{"compound": "beta-strontium disilicide", "system": "+3% biaxial strain in the (110) plane, other dimensions held", "method": "GGA-PBE", "mean distance to the nearest neighbour [Å]": 2.680, "shortest distance from Si to its first shell of neighbours [Å]": 2.379, "longest distance from Si to its first shell of neighbours [Å]": 2.556}